Crystal; System; Method; Remark; Position of the 0/-1 charge transition level relative to the valence-band maximum of 4H-SiC [eV]
interstitial carbon near the 4H-SiC(1-100)/SiO2 interface; 0.6 Å into amorphous SiO2 from interface 2, bonded to 1 O + 1 Si at charge +2 and to 3 Si at charge -2; r2SCAN; "one site in one model; includes a wider rearrangement of the stack; the same calculation in HSE06 missed its lab check"; 2.42